Computed values

Mo3Ta2 in Fmmm / EAM (force field) / V/N: 16.5 Å³/atom